Calculated properties

Calculations on the bond scission of adsorbed COH that gives CO* and H* on iridium (100) with harmonic transition-state theory on RPBE//rev-vdW-DF2 yield a decadic logarithm of the forward rate coefficient in s⁻¹ at 200 °C of 4.4, a decadic logarithm of the forward rate coefficient in s⁻¹ at 300 °C of 5.8, a decadic logarithm of the forward rate coefficient in s⁻¹ at 400 °C of 6.8 and a log10 of the reverse rate coefficient in s⁻¹ per surface site at 300 °C, for unit coverages of the reacting species of -4.2.
With harmonic transition-state theory on optB88-vdW//rev-vdW-DF2, we obtain for the reaction Rh(Me-amd)(CO)2* → Rh(Me-amd)(CO)* + CO* on Rh(111) precovered with 10.2 O per nm² (1.57 nm² cell, Me-amd: N,N'-dimethylacetamidinate) (remark: the same calculation in rev-vdW-DF2 missed its lab check on clean surfaces' barriers; may be too fast, as any rise to the separated fragments isn't counted) a decadic logarithm of the forward rate coefficient in s⁻¹ at 200 °C of 10.6, a decadic logarithm of the forward rate coefficient in s⁻¹ at 300 °C of 11.2, a decadic logarithm of the forward rate coefficient in s⁻¹ at 400 °C of 11.6 and a log10 of the reactive sticking coefficient at 300 °C, neglecting site blocking by the layer of 0.0.